S in a void of the film (site 1, with 1 Ti and 5 Si as neighbours) at a contact of amorphous Ti0.50Si0.50 on Si, wide sample 4 by r2SCAN → added volume ΔV from the dopant 5.47 Å³, energy left over after taking out the dopant atom 0.00089 eV, absolute residual volume change after dopant removal 0.33 Å³